Q: What does r2SCAN+rVV10 give for the reaction OH* + MeOH → OMe* + H2O (surface group's replacement) on hydroxylated anatase TiO2(001), with 4.7 terminal OH per nm² (1.28 nm² cell)?
A: The r(Ti-O), bond formed, in the product geometry is 1.83 Å.